DFT results

* OH-terminated monoclinic HfO₂(001) (7.6 bridging OH nm⁻²), band of the antisymmetric Hf-O stretch of OH bonded to two Hf (mixed with the antisymmetric Hf-O stretch of O bonded to two Hf and Mo; 2 modes per cell) at the reacting site before the step O-H* + O-MoO2Cl* → (O)2MoO2* + HCl (earlier: MoO2Cl2 binds at O-H and loses Cl as HCl), supercell cross-section 1.1 nm²: r2SCAN+rVV10 d_avg of the bonds involved in the stretching mode 2.088 Å, Cartesian interatomic force constant along the bond 7.1 eV/Å²
* amorphous Si₃N₄ at surface coverages of 4.3 nm⁻² for NH₂ and 4.3 nm⁻² for NH, band of the Si-N stretch of NH2 bonded to Si (mixed with the motion of the slab's own bonds; the higher in wavenumber of 2 such; one mode per cell) at the reacting site after the step N-H* + HfCl4 → N-HfCl3* + HCl, supercell cross-section 1.2 nm²: r2SCAN+rVV10 (remark: one small patch, and a learned potential made the glass; the product may have lower forms) d_avg of the bonds involved in the stretching mode 1.689 Å, Cartesian interatomic force constant along the bond 24.8 eV/Å², participation of the named motion in the band 75 %
* bare Ru(0001), band of the antisymmetric Ti-Cl stretch of Cl bonded to Ru and Ti (one mode per cell) at the reacting site before the step TiCl2* → TiCl* + Cl* (earlier: TiCl4 dissociates at its bond to Cl, then the fragment gives Cl to the face), 1.0 nm² cell: rev-vdW-DF2 d_avg of the bonds involved in the stretching mode 2.335 Å
* hydroxylated MgO(111), with 13.1 bridging OH per nm², band of the O-H stretch of OH bonded to three Mg (2 modes per cell) at the reacting site after the step O-H* + Hf(NMe2)4 → O-Hf(NMe2)3* + HNMe2, supercell cross-section 0.9 nm²: rev-vdW-DF2 (remark: the product may have lower forms) d_avg of the bonds involved in the stretching mode 0.967 Å
* (101)-oriented alpha-cristobalite SiO₂ with 4.9 Q3 Si-OH surface sites per nm², band of the O-H stretch of weakly hydrogen-bonded OH bonded to Si (one mode per cell) at the reacting site after the step O-HfI3* + H → O-HfI2* + HI (earlier: HfI4 binds at O-H and loses I as HI), supercell cross-section 1.6 nm²: r2SCAN+rVV10 (remark: the product may have lower forms) d_avg of the bonds involved in the stretching mode 0.973 Å, Cartesian interatomic force constant along the bond 43.3 eV/Å², hydrogen-to-iodine distance in the hydrogen bond 2.61 Å
* clean Mo(110) surface, band of the symmetric Mo-C stretch of CH3 bonded to three Mo (one mode per cell) at the reacting site after the step AlMe2(OiPr) → AlMe(OiPr)* + Me*, supercell cross-section 1.1 nm²: DFT-PBEsol (remark: the product may have lower forms) d_avg of the bonds involved in the stretching mode 2.309 Å
* amorphous InGaZnO₄ surface with 6.9 OH groups per nm², band of the O-H stretch of hydrogen-bonded OH bonded to Ga and In (one mode per cell) at the reacting site before the step O-SiH2(NHtBu)* + H2O → O-SiH2(OH)* + tBuNH2 (earlier: SiH2(NHtBu)2 binds at O-H and loses NHtBu as tBuNH2), supercell cross-section 1.2 nm²: DFT-PBEsol (remark: one small patch, and a learned potential made the glass) d_avg of the bonds involved in the stretching mode 1.025 Å
* H/Si(110) (H-capped everywhere but the reacting site), band of the Ge-Si stretch of SiH2 bonded to C and Ge (one mode per cell) at the reacting site after the step SiH3CH3(g) → SiH2CH3* + H* (at two bonded surface atoms (bare Ge and bare Ge)), supercell cross-section 1.3 nm²: DFT-PBEsol (remark: the product may have lower forms) d_avg of the bonds involved in the stretching mode 2.393 Å
* Si0.5Ge0.5(100), with OH on each dimer's Si and H on its Ge, on alternate sides of the row, band of the Si-O stretch of OH bonded to Si (mixed with the bend of OH bonded to Si; motion of the slab's own bonds; one mode per cell) at the reacting site after the step O-H* + Hf(NMe2)4 → O-Hf(NMe2)3* + HNMe2, 1.2 nm² cell: DFT-PBEsol (remark: one random arrangement of the alloy; the product may have lower forms) d_avg of the bonds involved in the stretching mode 1.670 Å
* clean Au(111) surface, band of the symmetric C-H stretch of CH3 bonded to N (2 modes per cell) at the reacting site after the step SiMe3(NMe2) → SiMe3* + NMe2*, supercell cross-section 1.2 nm²: rev-vdW-DF2 (remark: the real surface's full reconstruction is left out; the product may have lower forms) d_avg of the bonds involved in the stretching mode 1.107 Å
* AlAs(110) (clean surface), band of the C-C stretch of CH3 bonded to C (the lower in wavenumber of 2 such; one mode per cell) at the reacting site after the step AsH2C(CH3)3(g) → AsHC(CH3)3* + H* (at two bonded surface atoms (bare Al and bare As)), supercell cross-section 1.4 nm²: DFT-PBEsol (remark: the product may have lower forms) d_avg of the bonds involved in the stretching mode 1.522 Å
* clean hexagonal La₂O₃(0001), band of the antisymmetric C-H stretch of CH3 bonded to N (the lower in wavenumber of 2 such; one mode per cell) at the reacting site after the step SiMe3(NMe2) → SiMe3* + NMe2*, supercell cross-section 1.2 nm²: r2SCAN+rVV10 (remark: the product may have lower forms) d_avg of the bonds involved in the stretching mode 1.102 Å, Cartesian interatomic force constant along the bond 26.9 eV/Å²
* OH-terminated monoclinic ZrO₂(001) (7.5 bridging OH nm⁻²), band of the antisymmetric Zr-O stretch of OH bonded to two Zr (2 modes per cell) at the reacting site after the step O-H* + MoO2Cl2 → O-MoO2Cl* + HCl, supercell cross-section 1.1 nm²: DFT-PBEsol (remark: the product may have lower forms) d_avg of the bonds involved in the stretching mode 2.099 Å
* H-terminated Ge(111) (one H per surface Ge atom), band of the symmetric N-C stretch of CH3 bonded to N (3 modes per cell) at the reacting site after the step Ge-H* + Hf(NMe2)4 → Ge-Hf(NMe2)3* + HNMe2, supercell cross-section 1.2 nm²: rev-vdW-DF2 (remark: the product may have lower forms) d_avg of the bonds involved in the stretching mode 1.457 Å
* hydroxylated α-Al2O3(0001), with 15.3 bridging OH per nm², band of the Al-O stretch of OH bonded to two Al (one mode per cell) at the reacting site after the step O-HfCl3* + H2O → O-HfCl2(OH)* + HCl (earlier: HfCl4 binds at O-H and loses Cl as HCl), 1.4 nm² cell: r2SCAN+rVV10 (remark: the product may have lower forms) d_avg of the bonds involved in the stretching mode 1.799 Å, Cartesian interatomic force constant along the bond 11.9 eV/Å²
* bare W(110), band of the antisymmetric Mo-C stretch of C bonded to Mo and O (mixed with the skeletal bend at C bonded to Mo and O; 2 modes per cell) at the reacting site after the step Mo(CO)6 → Mo(CO)5* + CO*, 1.1 nm² cell: rev-vdW-DF2 (remark: the product may have lower forms) d_avg of the bonds involved in the stretching mode 2.042 Å
* iridium(111) carrying a quarter monolayer of oxygen in fcc hollows, (2×2), band of the antisymmetric C-H stretch of CH2 bonded to C and Ir (one mode per cell) at the reacting site after the step Ru(EtCp)2 → C14H17Ru* + H* (Ru(EtCp)2 dissociates at a C-H bond of an ethyl's CH3), supercell cross-section 1.0 nm²: DFT-PBEsol (remark: the product may have lower forms) d_avg of the bonds involved in the stretching mode 1.105 Å
* GaAs(110) passivated with one OH group on every outermost Ga and one H atom on every outermost As, band of the Ga-O stretch of OH bonded to Ga (3 modes per cell) at the reacting site after the step O-H* + SiMe3(NMe2) → O-SiMe3* + HNMe2, supercell cross-section 1.4 nm²: r2SCAN+rVV10 (remark: the product may have lower forms) d_avg of the bonds involved in the stretching mode 1.824 Å, Cartesian interatomic force constant along the bond 16.9 eV/Å²
* fluorinated rutile SnO2(110), with 4.7 terminal F and 4.7 bridging F per nm², band of the symmetric Sn-F stretch of F bonded to two Sn (6 modes per cell), supercell cross-section 1.3 nm²: r2SCAN+rVV10 d_avg of the bonds involved in the stretching mode 2.086 Å, Cartesian interatomic force constant along the bond 7.1 eV/Å²
* AlN(101̄0) passivated with one NH₂ group on every outermost Al and one H atom on every outermost N, band of the antisymmetric N-H stretch of weakly hydrogen-bonded NH2 bonded to Al (2 modes per cell) at the reacting site before the step N-H* + N-Hf(NH2)3* → (N)2Hf(NH2)2* + NH3 (earlier: HfCl4 binds at N-H and loses Cl as HCl, then NH3 replaces the grafted group's Cl with NH2, releasing HCl (three times)), supercell cross-section 0.9 nm²: rev-vdW-DF2 d_avg of the bonds involved in the stretching mode 1.022 Å